| compound | space group | system | measured | method | result |
|---|---|---|---|---|---|
| ZnMo2Re2S8 | Imm2 | (110) surface | - | the study of adsorption in HSE06 (starting from r2SCAN+rVV10's structures) | Ead of H using HSE06 0.17 eV |
| tantalum vanadium carbide TaV₃C₂ | Imma | - | - | r2SCAN+rVV10 | formation energy from the elements -0.5 eV per atom |
| MoPt2-type Pt₂W | - | carbon interstitial defect | - | DFT-r2SCAN | Eb of one added C atom -2.32 eV; excess volume of the cell with one added C atom over the pristine cell 8.0 Å3; ΔM_tot of the cell on adding one C atom 0.00 μB |
| perovskite RhCaO₃ | - | neutral oxygen vacancy defect, O-rich | - | DFT-r2SCAN | E_f 2.9 eV |
| trechmannite (AgAsS₂) | - | - | AgAsS2 (phase not stated): band gap = 1.95 eV | G0W0 with spin-orbit coupling | calculated energy band gap 2.2 eV |
| lithium strontium phosphide Li₄Sr₃P₄ | Immm | - | - | DFT-r2SCAN | modulus of elasticity in shear 40 GPa; modulus of elasticity in tension 94 GPa |
| BaGeP₂O₈ | P3̄ | - | - | an estimate of Ce³⁺'s light (r2SCAN+U ΔSCF and a learned potential's force constants, scaled to measurement) | predicted energy of the 5d–4f luminescence of Ce³⁺ 4.14 eV |
| HfWN2 | Pnma | - | - | DFT-r2SCAN | mean atomic volume 11 Å³ per atom |